formula; case; method; remark; soft-mode frequency along a [cm-1]; soft-mode frequency along b [cm-1]; soft-mode frequency along c [cm-1]; soft-mode share of the ionic permittivity along a; soft-mode share of the ionic permittivity along b; soft-mode share of the ionic permittivity along c
rutile (001) TiO2/SnO2 SL; 5 and 1 cation planes in turn, stress-free, space group Cmcm, the ideal rutile cell's axes a ≤ b; DFT-PBEsol; "the same calculation in r2SCAN+rVV10 missed its lab check; the rutile cell can't hold a distortion that may lower it; undoped rutile TiO2 comes out much too soft"; 75; 75; 51; 0.54; 0.54; 0.76
LaLuO3 perovskite; coherently strained (001) film, biaxial ε_∥ = -2%, P21/m symmetry, referred to pseudocubic axes with b ≥ a; DFT (LDA); "the same calculation in r2SCAN+rVV10 missed its lab check; r2SCAN+rVV10 missed a lab check of how strain shifts anatase's soft mode"; 138; 72; 78; 0.18; 0.21; 0.16
TiO2 in the rutile structure; (100) film strained 25% of the way to the lattice of MoO2, space group C2, the ideal rutile cell's axes; DFT-PBEsol; "the same calculation in r2SCAN+rVV10 missed its lab check; its symmetry isn't settled; r2SCAN+rVV10 missed a lab check of how strain shifts anatase's soft mode; undoped rutile TiO2 comes out much too soft"; 118; 108; 104; 0.93; 0.80; 1
Al-substituted rutile TiO2 (8-f.u. supercell, 2 Al_Ti, 1 oxygen vacancy); most stable configuration found, (101)-oriented film, -1% in-plane biaxial strain, P1 symmetry, axes of the ideal rutile cell; r²SCAN+rVV10; "this method missed its lab check; r2SCAN+rVV10 missed a lab check of how strain shifts anatase's soft mode; undoped rutile TiO2 comes out much too soft"; 278; 278; 157; 0.16; 0.12; 0.52